DFT results

A neutral Sr vacancy in SrCaMgPAs (Cmc21) (60-atom cell) was studied in r2SCAN meta-GGA, where its average outward movement of the atoms coordinating the defect site equals -0.004 Å and its maximum host-atom displacement Δr_max equals 0.361 Å.
HfSn2S6 (P-3m1) was studied in HSE06+D3(BJ), where its theoretical widest band gap in the vicinity of the Fermi level equals 2.018 eV and its theoretical gap between the highest occupied and lowest unoccupied levels equals 2.018 eV.